1. 4H-SiC(0001), with one H on each top Si atom, after adsorbing 1.0 HF per nm², 0.98 nm² cell: r²SCAN+rVV10 (remark: a rebuilt layer, which a real surface needn't reach; on the hexagonally stacked one of this polytype's two terraces) mean atoms-in-molecules (AIM) charge by Bader partitioning for added H with Si coordination number 1 -0.73 e, r(H-Si), average bond length for added H atoms bonded to 1 Si 1.446 angstrom
2. H-covered Ni(110) at a coverage of 5.9 H atoms/nm², starting from the clean surface, 0.68 nm² cell: r²SCAN+rVV10 (remark: its electronic state is in doubt) mean atoms-in-molecules (AIM) charge by Bader partitioning for added H with Ni coordination number 3 -0.30 e, r(H-Ni), average bond length for added H atoms bonded to 3 Ni 1.683 angstrom
3. rearranged form of bare β-Ga2O3(010), after replacing 2.9 O per nm² by S, 1.37 nm² cell: r²SCAN+rVV10 mean atoms-in-molecules (AIM) charge by Bader partitioning for added S with Ga coordination number 2 -0.87 e, r(S-Ga), average bond length for added S atoms bonded to 2 Ga 2.220 angstrom
4. α-quartz SiO2(0001) with 9.7 geminal silanols per nm², after adsorbing 5.6 HF per nm², 1.44 nm² cell: r²SCAN+rVV10 mean atoms-in-molecules (AIM) charge by Bader partitioning for added H with O coordination number 1 0.63 e, r(H-O), average bond length for added H atoms bonded to 1 O 0.985 angstrom
5. I-covered Cu(110) at a coverage of 2.8 I atoms/nm², starting from the clean surface, 0.72 nm² cell: r²SCAN+rVV10 mean atoms-in-molecules (AIM) charge by Bader partitioning for added I with Cu coordination number 4 -0.34 e, r(I-Cu), average bond length for added I atoms bonded to 4 Cu 2.793 angstrom
6. hydroxylated bixbyite Y2O3(111) (3.1 bridging OH/nm²) after adsorption of 1.0 HF/nm², 1.94 nm² cell: r²SCAN+rVV10 mean atoms-in-molecules (AIM) charge by Bader partitioning for added H with O coordination number 1 0.55 e, r(H-O), average bond length for added H atoms bonded to 1 O 0.960 angstrom
7. rutile-type TiO2(110) slab with 0.9 HBr per nm² adsorbed on its originally bare surface, 1.15 nm² cell: r²SCAN+rVV10 (remark: sensitive to the slab's thickness) mean atoms-in-molecules (AIM) charge by Bader partitioning for added H with O coordination number 1 0.61 e, r(H-O), average bond length for added H atoms bonded to 1 O 0.973 angstrom
8. hydroxylated monoclinic HfO2(001), with 7.6 bridging OH per nm², after replacing 1.9 OH per nm² by F, 1.05 nm² cell: r²SCAN+rVV10 mean atoms-in-molecules (AIM) charge by Bader partitioning for added F with Hf coordination number 2 -0.77 e, r(F-Hf), average bond length for added F atoms bonded to 2 Hf 2.132 angstrom
9. initially uncovered monoclinic-phase ZrO2 (-111) facet following adsorption of 3.0 HCl per square nanometre, 1.33 nm² cell: r²SCAN+rVV10 mean atoms-in-molecules (AIM) charge by Bader partitioning for added H with O coordination number 1 0.61 e, r(H-O), average bond length for added H atoms bonded to 1 O 0.971 angstrom
10. initially bare amorphous InGaZnO4, after adsorbing 6.0 HCl per nm², 1.16 nm² cell: r²SCAN+rVV10 (remark: a rebuilt layer, which a real surface needn't reach; one patch of a glass that a learned potential made) mean Bader charge (added Cl bonded to 1 Ga and 1 Zn) -0.62 e, mean Cl-Zn bond length (added Cl bonded to 1 Ga and 1 Zn) 2.272 Å, mean Cl-Ga bond length (added Cl bonded to 1 Ga and 1 Zn) 2.492 Å
11. initially clean β-Si3N4(10-10) surface after adsorption of 2.3 HCl molecules per nm², 1.32 nm² cell: r²SCAN+rVV10 (remark: a rebuilt layer, which a real surface needn't reach) mean atoms-in-molecules (AIM) charge by Bader partitioning for added Cl with Si coordination number 1 -0.79 e, r(Cl-Si), average bond length for added Cl atoms bonded to 1 Si 2.043 angstrom
12. H-terminated Si(110) (one H per top Si atom) with 4.8 HCl per nm² adsorbed, 1.25 nm² cell: r²SCAN+rVV10 (remark: a rebuilt layer, which a real surface needn't reach) mean atoms-in-molecules (AIM) charge by Bader partitioning for added H with Si coordination number 1 -0.67 e, r(H-Si), average bond length for added H atoms bonded to 1 Si 1.487 angstrom
13. initially bare AlN(10-10), after adsorbing 4.3 HBr per nm², 0.93 nm² cell: r²SCAN+rVV10 mean atoms-in-molecules (AIM) charge by Bader partitioning for added Br with Al coordination number 1 -0.80 e, r(Br-Al), average bond length for added Br atoms bonded to 1 Al 2.310 angstrom
14. amorphous Al2O3 with 0.9 HF nm⁻² adsorbed on the clean surface, 1.11 nm² cell: r²SCAN+rVV10 (remark: a rebuilt layer, which a real surface needn't reach; one patch of a glass that a learned potential made) mean atoms-in-molecules (AIM) charge by Bader partitioning for added H with O coordination number 1 0.62 e, r(H-O), average bond length for added H atoms bonded to 1 O 0.959 angstrom
15. HCl-adsorbed MgO(100) (surface density 0.7 HCl nm⁻², no preadsorbed species), 1.41 nm² cell: r²SCAN+rVV10 mean atoms-in-molecules (AIM) charge by Bader partitioning for added Cl with Mg coordination number 1 -0.83 e, r(Cl-Mg), average bond length for added Cl atoms bonded to 1 Mg 2.480 angstrom
16. Si0.5Ge0.5(100)-(2×1) with one H per dimer atom, after Cl substitution of 3.3 H per nm², 1.23 nm² cell: r²SCAN+rVV10 (remark: one random arrangement of the alloy) mean atoms-in-molecules (AIM) charge by Bader partitioning for added Cl with Si coordination number 1 -0.78 e, r(Cl-Si), average bond length for added Cl atoms bonded to 1 Si 2.075 angstrom